Computed values

| formula | symmetry | functional | electron mass (at 2° from a) [m_e] | electron mass (at 9° from the normal to the ab plane) [m_e] |
|---|---|---|---|---|
| Li<sub>5</sub>Mn<sub>6</sub>O<sub>12</sub> | #1 | r2SCAN+U | 2.2 | 15 |